Calculations on monoclinic Pt<sub>5</sub>Ge [C2/m] with PET-MAD-S 1.6 (machine-learned potential) (remark: without LO-TO splitting) yield a highest-frequency Γ mode without LO–TO splitting of 224 cm⁻¹.

With HSE06 hybrid DFT, we obtain for tetragonal MgHfPt<sub>2</sub>Sb<sub>2</sub> [I-42d] a calculated E<sub>g</sub> of 0.20 eV.